Calculated properties

tetragonal Ca₂Pt₄GaSn₃ in P4̄m2, #115 by DFT-r2SCAN → permittivity at 633 nm (ε1) -9.5, permittivity at 633 nm (ε2) 12
hexagonal VAlB₄ in P6/mmm, #191 by DFT-r2SCAN → permittivity at 633 nm (ε1) 3.4, permittivity at 633 nm (ε2) 22
La2Pt3ZnAl4 in P-4m2 by DFT-r2SCAN → permittivity at 633 nm (ε1) -6.5, permittivity at 633 nm (ε2) 14
cubic PdSnSe in P2₁3, #198 by DFT-r2SCAN → permittivity at 633 nm (ε1) 11, permittivity at 633 nm (ε2) 23